Simulation summary

## CrCl3, sheet, on the lattice of CrBr3
HSEsol results
calculated electronic band gap: 3.74 eV